SiHMe3 adsorbed on bare cubic TaN(100), distorted, undissociated, 0.65 molecules/nm² by r2SCAN+rVV10 (remark: the thin slab distorts; the surface is metastable, as it has a lower form; at best metastable, as a reacted form is lower in r2SCAN+rVV10) → shortest H_ads–Ta_surf bond distance 2.00 angstrom, maximum adsorption-induced Si–H bond length change 0.021 angstrom